Computed values

formula & system & method & remark & binding energy (positive if bound) relative to interstitial F 4.8 Å into the 4H-SiC (Fermi level at mid-gap of 4H-SiC) [eV] & binding energy (positive if bound) relative to interstitial F 4.8 Å into the 4H-SiC (Fermi level at the CBM of 4H-SiC) [eV] \\
\hline
C dangling bond with three Si neighbors and an added F atom near the 4H-SiC(0001)/Al$_2$O$_3$ interface & 1.1 Å deep in 4H-SiC, interface 2, C-face (000-1) 4H-SiC/Al$_2$O$_3$ & r2SCAN & one site in one model; the site was built around H, so may be tight; a lower structure may be missing; the passivant also bonds to other atoms; includes a wider rearrangement of the stack; not checked against measurements & 2.68 & 0.08 \\